We ran PBEsol on Ga replacing In (Ga_In) (4-fold site) in Br2 In1 (Pnna) (1 in 16) and found that its substitution energy is -0.20 eV. When the (11-20) surface of C2 Ge2 Si3 Sn1 (P3m1) (5.4 Å film) is calculated with PBEsol, the mean density of states in a window of roughly ±0.2 eV centred on E_F is 0.335 states/eV per atom. We ran r²SCAN-L on the (1 1 0) surface of Ga2 Mo1 Ti3 (P4/mmm) (9.0 Å film) and found that its mean density of states in a window of roughly ±0.2 eV centred on E_F is 0.961 states/eV per atom. We ran r²SCAN0 on F18 Li6 Si1 Sn2 (P3) (remark: doubtful: it includes the strain energy of another functional's geometry) and found that its energy relative to the composition-weighted average of Li2SnF6 and Li2SiF6 in their P321 forms is 6.350 meV atom⁻¹.